DFT results

With r²SCAN+rVV10, we obtain for a rutile cell of 16 TiO2 formula units in which 2 Al and 1 Mo occupy Ti sites (lowest-energy arrangement identified, zero stress, space group Cm (No. 8), axes of the ideal rutile cell with a ≤ b) (remark: not checked against measurements) a lattice constant a of 4.572 Å, a lattice constant b of 4.572 Å, a lattice constant c of 2.936 Å, a volume per formula unit of 30.69 Å³ and a largest deviation of a cell angle from 90° of 0.4 degrees.